{"compound": "MgAl2O4 spinel", "system": "Mn at the Al position, growth conditions chosen to minimise the dopant's formation energy, chemical potentials of -1.78 eV (Mn) and -4.75 eV (Al) referenced to the elements", "method": "r2SCAN with HSE06 band edges", "remark": "not checked against measurements", "formation energy with Fermi level at valence band top (charge +1) [eV]": -3.02, "formation energy with Fermi level at valence band top (charge 0) [eV]": 0.36, "formation energy with Fermi level at valence band top (charge -1) [eV]": 4.83, "formation energy with Fermi level in mid gap [eV]": 0.36}